Simulation summary

MS-B86bl run on tin platinum germanide (SnPtGe) [#216], neutral vacancy on the tin sublattice, 24-atom cell, from the pure elements (remark: doubtful: it includes the strain energy of another functional's geometry) finished: ΔEf = 1.29 eV